## tetragonal CrIr(101) in P4/mmm, No. 123, t_film = 4.3 Å
r²SCAN results
remark: doubtful: the cells may be in different spin or electronic states, so their differences needn't come from the stated change
density of states within about 0.2 eV of the Fermi energy: 0.956 states/eV per atom

## cubic CaAuBi
r²SCAN+SOC results
density of states within about 0.2 eV of the Fermi energy: 0.102 states/eV per atom

## tetragonal TiVAl₂(110) in P4/mmm, No. 123, t_film = 3.8 Å
DFT-LDA results
density of states within about 0.2 eV of the Fermi energy: 1.028 states/eV per atom
spin polarization around the Fermi energy: -39.21 %
maximum local spin moment: 0.535 μ_B

## AuCu2Zn, (110) film, about 9 Å thick ({101} on the underlying tetragonal axes), with Ag for the outermost Au
HSEsol results
remark: doubtful
density of states within about 0.2 eV of the Fermi energy: 0.244 states/eV per atom

## tetragonal Nb₃Ge₂ in P4/mbm, No. 127
HSE results
density of states within about 0.2 eV of the Fermi energy: 0.456 states/eV per atom

## monoclinic Sn₅HgSe₆(010) in C2/m, No. 12, t_film = 6.3 Å
r²SCAN results
density of states within about 0.2 eV of the Fermi energy: 0.294 states/eV per atom

## monoclinic PdAuAg₄(100) in C2/m, No. 12, t_film = 4.3 Å
HSE results
density of states within about 0.2 eV of the Fermi energy: 0.264 states/eV per atom

## LaIrAl, (010) surface slab, about 8 Å thick, orientation given in the ordered crystal's axes, with gallium in place of the outermost aluminum
MS0 results
density of states within about 0.2 eV of the Fermi energy: 0.703 states/eV per atom

## tetragonal Ta₄FeZn(101) in P4/mcc, No. 124, t_film = 7.8 Å
vdW-DF3-opt1 results
density of states within about 0.2 eV of the Fermi energy: 1.137 states/eV per atom

## orthorhombic Ti₅Sb(010) in Cmmm, No. 65, t_film = 13.0 Å
DFT-LDA results
density of states within about 0.2 eV of the Fermi energy: 1.673 states/eV per atom

## monoclinic Ca₃Zn₂Si₄(010) in C2/m, No. 12, t_film = 6.1 Å
GGA-PBEsol results
remark: doubtful: the cell's symmetry or starting geometry may have kept it from a lower structure
density of states within about 0.2 eV of the Fermi energy: 0.484 states/eV per atom

## orthorhombic Pd₃Se₂ in Cmcm, No. 63
HSE results
density of states within about 0.2 eV of the Fermi energy: 0.474 states/eV per atom

## Au2Ag3 in C2/m
HSE results
density of states within about 0.2 eV of the Fermi energy: 0.225 states/eV per atom

## tetragonal CoAlGe(100) in P4/nmm, No. 129, t_film = 5.8 Å
SOGGA results
density of states within about 0.2 eV of the Fermi energy: 0.806 states/eV per atom
spin polarization around the Fermi energy: -16.20 %
maximum local spin moment: 0.226 μ_B

## orthorhombic V₃Ru₅(100) in Pbam, No. 55, t_film = 5.2 Å
GGA-PBEsol results
density of states within about 0.2 eV of the Fermi energy: 0.968 states/eV per atom

## CaVGe3 in P63/mmc, (10-10) surface, 10.6 Å film
HSE results
density of states within about 0.2 eV of the Fermi energy: 0.211 states/eV per atom

## HfIn2, (010) film, about 14 Å thick, with Sn for the outermost In
optB86b-vdW results
density of states within about 0.2 eV of the Fermi energy: 0.478 states/eV per atom

## CaLa3Pt2 in Pmc21, (110) surface, 8.6 Å film
HSE results
density of states within about 0.2 eV of the Fermi energy: 0.700 states/eV per atom

## rhombohedral PtBi₂Se(112̄0) in R3̄m, No. 166, t_film = 7.9 Å
GGA-PBEsol results
density of states within about 0.2 eV of the Fermi energy: 0.500 states/eV per atom

## orthorhombic ScAu₃(001) in Pmmn, No. 59, t_film = 10.0 Å
DFT-LDA results
density of states within about 0.2 eV of the Fermi energy: 0.471 states/eV per atom

## monoclinic MnSnSe₄ in C2/m, No. 12, freestanding sheet, 1-layer slab
r²SCAN+rVV10 results
remark: doubtful: the average over energy may be far from the value at the Fermi level itself, and can even change the other way
density of states within about 0.2 eV of the Fermi energy: 0.131 states/eV per atom
spin polarization around the Fermi energy: 22.42 %

## MgIr₂Sn₂, (101̄0) surface slab, slab thickness of about 12 Å, surface indexed in the ordered cell
mTASK results
density of states within about 0.2 eV of the Fermi energy: 0.392 states/eV per atom

## monoclinic Au₃CuIn(001) in P2₁/c, No. 14, t_film = 4.2 Å
HSE results
density of states within about 0.2 eV of the Fermi energy: 0.243 states/eV per atom

## RhPdZnGa, (110) surface slab, ca. 8 Å thick, outermost gallium exchanged for aluminum
GGA-PBEsol results
remark: doubtful
density of states within about 0.2 eV of the Fermi energy: 0.381 states/eV per atom

## orthorhombic InAlAsSb(100) in Pmmn, No. 59, t_film = 12.5 Å
HSE results
remark: doubtful
density of states within about 0.2 eV of the Fermi energy: 0.258 states/eV per atom

## tetragonal Ti₂VGe₂ in P4/mbm, No. 127
r²SCAN results
density of states within about 0.2 eV of the Fermi energy: 0.529 states/eV per atom

## hexagonal MgNi₃(101̄0) in P6₃/mmc, No. 194, t_film = 8.9 Å
GGA-PBEsol results
density of states within about 0.2 eV of the Fermi energy: 1.070 states/eV per atom
spin polarization around the Fermi energy: -49.69 %
maximum local spin moment: 0.478 μ_B

## rhombohedral CaCu₂Si(101̄0) in R3̄m, No. 166, t_film = 5.9 Å
DFT-LDA results
density of states within about 0.2 eV of the Fermi energy: 0.542 states/eV per atom

## orthorhombic TiV₂Ir(110) in Ama2, No. 40, t_film = 5.9 Å
HSE results
density of states within about 0.2 eV of the Fermi energy: 0.738 states/eV per atom

## MnNi₄Ge, (100) surface slab, about 11 Å thick, orientation given in the ordered crystal's axes, with iron in place of the outermost nickel
r²SCAN results
density of states within about 0.2 eV of the Fermi energy: 0.796 states/eV per atom
spin polarization around the Fermi energy: -41.77 %
maximum local spin moment: 3.557 μ_B

## hexagonal Ti₃Nb₃GeSi₂(101̄0) in P6̄2m, No. 189, t_film = 17.7 Å
r²SCAN+D3(BJ) results
density of states within about 0.2 eV of the Fermi energy: 0.626 states/eV per atom

## Y2SnC in P63/mmc, (11-20) surface, 7.2 Å film
EV93 results
remark: doubtful
density of states within about 0.2 eV of the Fermi energy: 0.499 states/eV per atom